First-principles data

## GaAl<sub>3</sub>AsSb<sub>3</sub> (P3m1, trigonal)
PBEsol+D3(BJ) results
elastic constant C44: 23.09 GPa
Poisson's ratio (Hill average): 0.294
Vickers hardness (empirical estimate): 4.308 GPa
longitudinal speed of sound in a polycrystal: 4.615 km/s
transverse speed of sound in a polycrystal: 2.492 km/s
elastic Debye temperature: 277.1 K

## CaLaCdCu intermetallic (F-43m, cubic)
LDA results
elastic constant C44: 25.43 GPa
Poisson's ratio (Hill average): 0.326
longitudinal speed of sound in a polycrystal: 3.709 km/s
transverse speed of sound in a polycrystal: 1.885 km/s
elastic Debye temperature: 217.7 K

## Mg<sub>2</sub>CdZnSe<sub>4</sub> (magnesium cadmium zinc selenide) (P-4m2, tetragonal)
PET-OMat-S+D3(BJ) (machine-learned potential) results
elastic constant C44: 23.16 GPa
Poisson's ratio (Hill average): 0.354
longitudinal speed of sound in a polycrystal: 4.136 km/s
transverse speed of sound in a polycrystal: 1.966 km/s
elastic Debye temperature: 223.1 K

## CaCuN (calcium copper nitride) (P4<sub>2</sub>/mmc, tetragonal)
MACE-MPA-0 (machine-learned potential) results
elastic constant C44: 37.70 GPa
Poisson's ratio (Hill average): 0.262
longitudinal speed of sound in a polycrystal: 5.841 km/s
transverse speed of sound in a polycrystal: 3.317 km/s
elastic Debye temperature: 441.1 K

## Rb<sub>2</sub>AuH (rubidium gold hydride) (R-3m, rhombohedral)
PET-MAD-S 1.6 (machine-learned potential) results
elastic constant C44: 11.05 GPa
Poisson's ratio (Hill average): 0.227
longitudinal speed of sound in a polycrystal: 2.191 km/s
transverse speed of sound in a polycrystal: 1.303 km/s
elastic Debye temperature: 133.2 K

## In<sub>2</sub>Au<sub>3</sub>P<sub>5</sub> (indium gold phosphide) (R3m, rhombohedral)
MACE-MPA-0 (machine-learned potential) results
elastic constant C44: 7.66 GPa
Poisson's ratio (Hill average): 0.403
longitudinal speed of sound in a polycrystal: 3.363 km/s
transverse speed of sound in a polycrystal: 1.357 km/s
elastic Debye temperature: 160.0 K

## RhAl3 (Pm-3m)
PBEsol results
elastic constant C44: 53.01 GPa
Poisson's ratio (Hill average): 0.341
longitudinal speed of sound in a polycrystal: 6.367 km/s
transverse speed of sound in a polycrystal: 3.127 km/s
elastic Debye temperature: 431.9 K

## Ti3Fe2Zn (P4/mmm)
SevenNet-l3i5 (machine-learned potential) results
elastic constant C44: 48.16 GPa
Poisson's ratio (Hill average): 0.357
longitudinal speed of sound in a polycrystal: 5.636 km/s
transverse speed of sound in a polycrystal: 2.655 km/s
elastic Debye temperature: 371.8 K

## Ru<sub>2</sub>CoAl<sub>4</sub> intermetallic (R-3m, rhombohedral)
MACE-MPA-0 (machine-learned potential) results
elastic constant C44: 46.40 GPa
Poisson's ratio (Hill average): 0.322
longitudinal speed of sound in a polycrystal: 6.335 km/s
transverse speed of sound in a polycrystal: 3.246 km/s
elastic Debye temperature: 445.1 K

## Ta<sub>2</sub>W<sub>3</sub>Mn intermetallic (R-3m, rhombohedral)
HSE06 results
remark: doubtful
elastic constant C44: 65.48 GPa
Poisson's ratio (Hill average): 0.333
longitudinal speed of sound in a polycrystal: 4.715 km/s
transverse speed of sound in a polycrystal: 2.362 km/s
elastic Debye temperature: 308.7 K

## Rb<sub>2</sub>Mg<sub>2</sub>AsSb (P4mm, tetragonal)
PET-MAD-S 1.6 (machine-learned potential) results
elastic constant C44: 12.44 GPa
Poisson's ratio (Hill average): 0.217
longitudinal speed of sound in a polycrystal: 3.560 km/s
transverse speed of sound in a polycrystal: 2.140 km/s
elastic Debye temperature: 224.0 K

## Ba<sub>2</sub>CuAg intermetallic (R3m, rhombohedral)
PET-OMat-S (machine-learned potential) results
elastic constant C44: 3.71 GPa
Poisson's ratio (Hill average): 0.222
longitudinal speed of sound in a polycrystal: 2.035 km/s
transverse speed of sound in a polycrystal: 1.216 km/s
elastic Debye temperature: 116.6 K

## CoRh<sub>3</sub>O<sub>8</sub> (cobalt rhodium oxide) (R-3m, rhombohedral)
rVV10 results
remark: doubtful
elastic constant C44: 6.27 GPa
highest zone-centre vibration of the computed cell: 523.1 cm⁻¹
Poisson's ratio (Hill average): 0.319

## In<sub>4</sub>P<sub>3</sub>Sb (R3m, rhombohedral)
PET-MAD-S 1.6 (machine-learned potential) results
elastic constant C44: 23.84 GPa
Poisson's ratio (Hill average): 0.302
Vickers hardness (empirical estimate): 3.979 GPa
longitudinal speed of sound in a polycrystal: 4.301 km/s
transverse speed of sound in a polycrystal: 2.289 km/s
elastic Debye temperature: 251.3 K

## Ga<sub>4</sub>PAs<sub>3</sub> (P-4m2, tetragonal)
PET-OMAD-S (machine-learned potential) results
elastic constant C44: 49.86 GPa
Poisson's ratio (Hill average): 0.260
Vickers hardness (empirical estimate): 5.797 GPa
longitudinal speed of sound in a polycrystal: 4.844 km/s
transverse speed of sound in a polycrystal: 2.760 km/s
elastic Debye temperature: 325.8 K

## Sc<sub>2</sub>SiTe (R3m, rhombohedral)
PET-MAD-S 1.6 (machine-learned potential) results
elastic constant C44: 48.88 GPa
Poisson's ratio (Hill average): 0.246
longitudinal speed of sound in a polycrystal: 5.044 km/s
transverse speed of sound in a polycrystal: 2.926 km/s
elastic Debye temperature: 339.2 K

## Mg<sub>2</sub>ZnBN<sub>3</sub> (P6<sub>3</sub>/mmc, hexagonal)
SevenNet-0 (machine-learned potential) results
elastic constant C44: 31.54 GPa
Poisson's ratio (Hill average): 0.332
longitudinal speed of sound in a polycrystal: 7.090 km/s
transverse speed of sound in a polycrystal: 3.558 km/s
elastic Debye temperature: 512.9 K

## Fe<sub>7</sub>Pd intermetallic (R-3m, rhombohedral)
SevenNet-l3i5 (machine-learned potential) results
elastic constant C44: 48.60 GPa
Poisson's ratio (Hill average): 0.390
longitudinal speed of sound in a polycrystal: 6.047 km/s
transverse speed of sound in a polycrystal: 2.565 km/s
elastic Debye temperature: 373.0 K

## Ba<sub>2</sub>FeH<sub>6</sub> (barium iron hydride) (Fm-3m, cubic)
PBEsol results
elastic constant C44: 17.25 GPa
Poisson's ratio (Hill average): 0.298
longitudinal speed of sound in a polycrystal: 3.991 km/s
transverse speed of sound in a polycrystal: 2.141 km/s
elastic Debye temperature: 302.3 K

## MgTiAuCu intermetallic (F-43m, cubic)
PBEsol results
elastic constant C44: 83.93 GPa
Drude plasma energy (mean over directions): 3.624 eV
resistivity times mean free path, ρλ (mean over directions): 15.26 10⁻¹⁶ Ω m²
Poisson's ratio (Hill average): 0.328
longitudinal speed of sound in a polycrystal: 4.590 km/s
transverse speed of sound in a polycrystal: 2.320 km/s

## Ca<sub>2</sub>Pt<sub>3</sub>Zn intermetallic (R-3m, rhombohedral)
PET-OMAD-S (machine-learned potential) results
elastic constant C44: 35.35 GPa
Poisson's ratio (Hill average): 0.310
longitudinal speed of sound in a polycrystal: 4.106 km/s
transverse speed of sound in a polycrystal: 2.155 km/s
elastic Debye temperature: 273.6 K

## CaFe<sub>2</sub>HfO<sub>6</sub> (calcium iron hafnium oxide) (R3, rhombohedral)
PBEsol results
remark: not the ground state; doubtful
elastic constant C44: 64.20 GPa
highest zone-centre vibration of the computed cell: 603.1 cm⁻¹
Poisson's ratio (Hill average): 0.325
longitudinal speed of sound in a polycrystal: 6.184 km/s
transverse speed of sound in a polycrystal: 3.150 km/s
elastic Debye temperature: 476.3 K

## GaAl<sub>3</sub>Sb<sub>4</sub> (gallium aluminum antimonide) (P-4m2, tetragonal)
PET-OMAD-S (machine-learned potential) results
elastic constant C44: 37.04 GPa
Poisson's ratio (Hill average): 0.250
Vickers hardness (empirical estimate): 4.294 GPa
longitudinal speed of sound in a polycrystal: 4.323 km/s
transverse speed of sound in a polycrystal: 2.495 km/s
elastic Debye temperature: 268.5 K

## YTeI (P4/nmm, tetragonal)
PET-OMat-S+D3(BJ) (machine-learned potential) results
elastic constant C44: 6.09 GPa
Poisson's ratio (Hill average): 0.380

## Cu<sub>2</sub>AuIn<sub>2</sub> intermetallic (P3m1, trigonal)
PET-OMat-S (machine-learned potential) results
elastic constant C44: 22.90 GPa
Poisson's ratio (Hill average): 0.365
longitudinal speed of sound in a polycrystal: 3.388 km/s
transverse speed of sound in a polycrystal: 1.561 km/s
elastic Debye temperature: 197.8 K

## SrGaSi (strontium gallium silicide) (I4<sub>1</sub>md, tetragonal)
PET-MAD-S 1.6 (machine-learned potential) results
elastic constant C44: 43.09 GPa
Poisson's ratio (Hill average): 0.222
longitudinal speed of sound in a polycrystal: 4.807 km/s
transverse speed of sound in a polycrystal: 2.874 km/s
elastic Debye temperature: 331.4 K

## BaBe<sub>2</sub>PAs (I4mm, tetragonal)
PET-OMAD-S (machine-learned potential) results
elastic constant C44: 37.17 GPa
Poisson's ratio (Hill average): 0.270
longitudinal speed of sound in a polycrystal: 4.756 km/s
transverse speed of sound in a polycrystal: 2.671 km/s
elastic Debye temperature: 335.3 K

## MgCdZn<sub>2</sub>O<sub>4</sub> (magnesium cadmium zinc oxide) (R3m, rhombohedral)
PET-MAD-S 1.6 (machine-learned potential) results
elastic constant C44: 23.40 GPa
Poisson's ratio (Hill average): 0.383
longitudinal speed of sound in a polycrystal: 5.628 km/s
transverse speed of sound in a polycrystal: 2.450 km/s
elastic Debye temperature: 352.1 K

## SrCdSi (strontium cadmium silicide) (I-4m2, tetragonal)
PET-MAD-S 1.6 (machine-learned potential) results
elastic constant C44: 29.44 GPa
Poisson's ratio (Hill average): 0.236
longitudinal speed of sound in a polycrystal: 4.277 km/s
transverse speed of sound in a polycrystal: 2.515 km/s
elastic Debye temperature: 278.3 K

## WTaNbRu<sub>3</sub> intermetallic (P4mm, tetragonal)
MACE-MPA-0 (machine-learned potential) results
elastic constant C44: 51.34 GPa
Poisson's ratio (Hill average): 0.343
longitudinal speed of sound in a polycrystal: 4.739 km/s
transverse speed of sound in a polycrystal: 2.317 km/s
elastic Debye temperature: 309.1 K

## Mo2WTiSi8 (P4/mmm)
PET-OMat-S (machine-learned potential) results
elastic constant C44: 164.5 GPa
Poisson's ratio (Hill average): 0.196
longitudinal speed of sound in a polycrystal: 7.539 km/s
transverse speed of sound in a polycrystal: 4.637 km/s
elastic Debye temperature: 635.8 K

## CsLaMo2O8 (P-3m1)
PBEsol results
elastic constant C44: 8.51 GPa
Poisson's ratio (Hill average): 0.295
longitudinal speed of sound in a polycrystal: 2.992 km/s
transverse speed of sound in a polycrystal: 1.613 km/s
elastic Debye temperature: 190.0 K